First-principles data

Crystal & Symmetry & Method & Calculated direct gap Eg,dir [eV] \\
\hline
trigonal ordered Mg0.5Hg0.5Se & P3m1 & r2SCAN+D4 & 0.691 \\